Si0.5Ge0.5(100)-(2×1), with one H on each dimer atom, etch step (*Ge)(*Si)Ge(OH)2 + H2O(g) + H2O(g) → (*Ge)Ge(OH)3 + *SiH + H2O(g) (H2O breaking the Ge-Si back bond, with a second H2O as the proton's relay; once the site has reacted with 1 H2O), at the Ge that starts bonded to O at 1.79, O at 1.80, Si at 2.40 and Ge at 2.44 Å, whose 2.40 Å bond breaks, 1.22 nm² cell
functional: HSE06-D3(BJ)//r²SCAN+rVV10
remark: r2SCAN+rVV10 missed its lab check on barriers; a lower path may exist; one random arrangement of the alloy
activation barrier (from the adsorbed state): 2.38 eV
transition-state energy (relative to the separated reactants): 1.37 eV
reverse barrier (from the adsorbed products): 1.46 eV

O_i defect in amorphous In-Ga oxide, cation ratio In:Ga = 1:1, at a site where it rests at charge 0 as a peroxide ion, with O bonded to Ga at 1.94 Å, In at 2.27 Å, and O bonded to Ga at 1.89 Å, Ga at 2.07 Å
functional: HISS
remark: a learned potential made the glass; not checked against measurements, and a related check on crystals missed; a single hole may be bound too weakly; one site in one model
transition level below conduction band (0/-1): 0.58 eV
transition level below conduction band (-1/-2): 1.53 eV
transition level above valence band (0/-1): 3.04 eV
transition level above valence band (-1/-2): 2.09 eV

In-Ga-Zn oxide (amorphous, 3:2:1 metal atomic ratio), O atom (bonded to 2 In and 1 Ga; 2.92 Å from the defect) at interstitial H (charge +1; as a hydroxyl; nearest metals In at 2.6 Å, In at 2.7 Å, In at 2.7 Å, Ga at 2.8 Å and In at 3.0 Å)
functional: HSE06 on r²SCAN geometries
remark: such values missed their lab check; a learned potential made the glass
quadrupole coupling C_Q of ¹⁷O: 5.55 MHz

an SnS-type monolayer of Sn2SSe (Sn and S above, Sn and Se below), second-lowest form kept from a search in a 2×2 cell, on the polar form's lattice, space group P1
functional: r²SCAN+rVV10
remark: not checked against measurements; only roughly relaxed, and may have returned to the polar or another known form
energy relative to the polar form: 27.00 meV per 4-atom cell
magnitude of the electrostatic potential step across it: 0.01 V
thickness between its outer atomic planes: 2.94 Å

CO on the (100) surface of iridium
functional: rev-vdW-DF2
remark: this method missed its lab check
adsorption energy (negative if bound): -2.24 eV
formation energy (against CH4(g), H2O(g) and H2(g)): 0.51 eV

the reaction Ti(CH3)2Cp2* + H* → Ti(CH3)2(Cp)* + CpH* on Si-terminated C49-TiSi2(021) (axes a < c < b)
functional: harmonic transition-state theory on r²SCAN+rVV10//rev-vdW-DF2
remark: the same calculation in rev-vdW-DF2 missed its lab check on barriers; the saddle is only one stage's, and another may be higher; the barrier may be far too high, as the path may not begin at the reactant's lowest pose; DFT didn't follow the whole path
log10 of the forward rate constant in s⁻¹ (200 °C, per site at unit coverages): -9.0
log10 of the forward rate constant in s⁻¹ (300 °C, per site at unit coverages): -5.1
log10 of the forward rate constant in s⁻¹ (400 °C, per site at unit coverages): -2.3
log10 of the backward rate constant in s⁻¹ (300 °C, per site at unit coverages): -5.2

rhombohedral Bi2Te3, Be-on-Bi substitution (Be_Bi)
functional: r²SCAN+rVV10 with HSE06 band edges
remark: this method missed its lab check
highest stable charge: 0.00 e
lowest stable charge: -1 e

anatase (O2Ti), Co-on-Ti substitution (Co_Ti), charge +2, spin 3/2, about C1 symmetry, nucleus: Ti with 6 O at 1.86 to 2.32 Å, 3.13 Å from the atom with the most spin
functional: HSE06
remark: not checked against measurements; a lower, rearranged state exists
quadrupole coupling eQVzz/h of ⁴⁷Ti: 29.9 MHz
field-gradient asymmetry η: 0.58

cubic diamond (C), Al on a lattice site next to S on a lattice site (Al_C–S_C), charge 0, spin 1/2, about Cs symmetry, nucleus: C with 4 C at 1.52 to 1.57 Å, 2.48 Å from the atom with the most spin, mean of 2 alike
functional: HSE06
principal ¹³C hyperfine value (smallest in size): 30.0 MHz
principal ¹³C hyperfine value (middle in size): 31.1 MHz
principal ¹³C hyperfine value (largest in size): 33.5 MHz
core-polarization part of the isotropic ¹³C hyperfine coupling: 1.00 MHz

m-O2Zr, Hf-on-Zr substitution next to a N-on-O substitution (Hf_Zr–N_O), charge 0, spin 1/2, on the O site with 3 Zr at a mean 2.09 Å, about C1 symmetry, nucleus: O with 3 Zr at 2.04 to 2.17 Å, 2.79 Å from the atom with the most spin
functional: HSE06
remark: this charge is never the stable one
isotropic ¹⁷O hyperfine coupling a: -11.4 MHz
axial ¹⁷O hyperfine coupling b (A∥ = a + 2b): -5.62 MHz
net spin on the atom (in its Voronoi cell): 0.033 electrons
net s spin on the atom (in its PAW sphere): 0.002 electrons
net p spin on the atom (in its PAW sphere): 0.028 electrons

zinc-blende GaP (space group F-43m), Ga-on-P antisite (Ga_P), charge -1, spin 1/2, about Cs symmetry, nucleus: Ga with 4 Ga at 2.35 to 2.52 Å, part of the defect and with the most spin
functional: HSE06
remark: the isotropic part lacks core polarization
principal ⁶⁹Ga hyperfine value (smallest in size): 106 MHz
principal ⁶⁹Ga hyperfine value (middle in size): -152 MHz
principal ⁶⁹Ga hyperfine value (largest in size): -152 MHz

In-Ga-Zn oxide (amorphous, 2:1:2 metal atomic ratio), H atom (neighbours In at 1.81 Å (which has 4 O), Zn at 1.90 Å (4 O); nearest O at 2.53 and 2.61 Å) at interstitial H (charge -1; as H on metal; nearest metals In at 1.8 Å, Zn at 1.9 Å, Ga at 2.7 Å, Zn at 2.8 Å and In at 3.6 Å)
functional: HSE06 on r²SCAN geometries
remark: such values missed their lab check, which had only other elements; a learned potential made the glass; usually not the lowest form at this charge; includes a lasting rearrangement of the glass
quadrupole coupling C_Q of ²H: 0.050 MHz
field-gradient asymmetry η: 0.34

surface reaction CH3CHCH_ads → CH3CCH_ads + H_ads on NiSi(010) terminated by both Ni and Si atoms (axis convention b < a < c)
functional: harmonic transition-state theory on optB88-vdW//rev-vdW-DF2
remark: the same calculation in rev-vdW-DF2 missed its lab check on barriers
log10 of the forward rate constant in s⁻¹ (200 °C): 7.0
log10 of the forward rate constant in s⁻¹ (300 °C): 8.1
log10 of the forward rate constant in s⁻¹ (400 °C): 8.8
log10 of the backward rate constant in s⁻¹ (300 °C, per site at unit coverages): 5.8

AlH2Cl* → AlHCl* + H* step on Al-terminated D0₂₃-ZrAl3(110)
functional: harmonic transition-state theory on rev-vdW-DF2
remark: this method missed its lab check on barriers
log10 of the forward rate constant in s⁻¹ (200 °C): 10.1
log10 of the forward rate constant in s⁻¹ (300 °C): 10.7
log10 of the forward rate constant in s⁻¹ (400 °C): 11.1
log10 of the backward rate constant in s⁻¹ (300 °C, per site at unit coverages): 11.8
log10 of the reaction probability per collision from the gas (300 °C): 0.0

ZnF2(110), ligand transfer F* + GeCl4 → Cl* + GeFCl3, which hands Cl to a top Zn atom (originally bonded to 5 F), 1.65 nm² cell
functional: HSE06-D3(BJ)//r²SCAN+rVV10
remark: not checked against measurements
energy of the most strongly bound state found (relative to the separated reactants): -1.09 eV
reaction energy (from the most strongly bound state found to the separated products): 0.89 eV

amorphous InGaZnO4 cooled from the melt at 3 K/ps, O atom (neighbours Zn at 1.96 Å (which has 4 O), Zn at 2.02 Å (4 O), Zn at 2.09 Å (4 O), In at 2.20 Å (6 O)), defect-free, quenched sample 7, 1 eV broadening, energy scale calibrated to ZnO's measured peak
functional: r²SCAN with a full core hole
remark: not checked against measurements; a learned potential made the glass
peak cross-section of the O K-edge absorption (1st of 3 peaks): 1.44 Mb
peak cross-section of the O K-edge absorption (2nd of 3 peaks): 0.81 Mb
peak cross-section of the O K-edge absorption (3rd of 3 peaks): 0.36 Mb